First-principles data

r2SCAN+rVV10 predicts that MnSi2 [#140] has a volume per atom of 12 Å³/atom.
MACE-MPA-0 (machine-learned potential) gives Ti2SeO [#189] a volume per atom of 14 Å³/atom.
GGA-PBEsol predicts that Ta3In [#123] has a Debye temperature from elastic wave velocities of 292.7 K.
SCAN predicts that Hf2GaAs3 [#115] has a density of states within about 0.2 eV of the Fermi energy of 0.303 states/eV per atom.
vdW-DF3-opt1 gives Ta3ZrW2 [#123] ([001] axis strained uniaxially by +3%) a minimum optical phonon frequency ω_min at the Γ point (imaginary modes negative) of 60.94 1/cm.
HSE gives ZrAuGe2 [#129] (remark: doubtful: the k-mesh, or the interpolation on it, may be too coarse) a density of states within about 0.2 eV of the Fermi energy of 0.415 states/eV per atom.
r2SCAN+rVV10 gives Lu5YO9 [#156] a volume per atom of 13 Å³/atom.
r²SCAN predicts that MnCdZnO3 [#164] (remark: not the ground state) has a heat of formation of -1.5 eV/atom.
optB86b-vdW gives Ti2SbP [#194] a volume per atom of 18 Å³/atom.
r2SCAN+D3(BJ) gives TlBiCl6 [#149] a heat of formation of -1.1 eV/atom.
r2SCAN-L predicts that AgAu5TaNbS8 [#115] has an electron band mass of 0.29 m₀.
r²SCAN gives NbTi2InB [P4/mmm] a ρ × λ parallel to the c axis of 12.21 10⁻¹⁶ Ω m².